| formula | case | functional | energy of the next electron configuration found above the lowest (0.45 Å apart) [eV] | energy of the next electron configuration found above the lowest (0.6 Å apart) [eV] | energy of the next electron configuration found above the lowest (0.7 Å apart) [eV] | energy of the next electron configuration found above the lowest (0.8 Å apart) [eV] | energy of the next electron configuration found above the lowest (0.9 Å apart) [eV] | energy of the next electron configuration found above the lowest (1 Å apart) [eV] |
|---|---|---|---|---|---|---|---|---|
| Hf–Tl pair (neutral atoms, isolated) | lowest electronic state found | scalar-relativistic r²SCAN | 0.01 | 0.82 | 0.25 | 0.43 | 0.29 | 0.04 |